Computed values

When a ferroelectric o-phase (Pca21) Hf0.5Zr0.5O2 (001) layer between two grounded Ti-terminated TiN (111) contacts (ordered-alloy film of 8 cation layers, rocksalt TiN strained to the film lattice, monodomain with sharp interfaces, P relative to cubic fluorite, 1/6 O added per outermost cation at the top interface, P directed away from the top electrode) is calculated with PBEsol with a finer k-mesh on r²SCAN+rVV10 geometries (remark: not checked against measurements; the film became distorted at an interface; the reference film became distorted at an interface; includes any change in the interface's reconstruction), the energy change from the stoichiometric interface (relative to O2 at 0 K, uncorrected) is -5.19 eV per O added.

We ran PBEsol on r²SCAN+rVV10 geometries on a shorted metal-ferroelectric-metal structure of Pca2_1 Hf0.5Zr0.5O2(111) with Ru(0001) as top and bottom electrodes (6 cation planes thick, ordered alloy, hcp Ru strained to fit the film, abrupt single-domain model, polarization counted from cubic fluorite, with 1 O added for each outermost cation at its top interface, polarized away from the top interface) (remark: not checked against measurements; includes any change in the interface's reconstruction) and found that its energy change from the stoichiometric interface (relative to O2 at 0 K, uncorrected) is -2.21 eV per O added.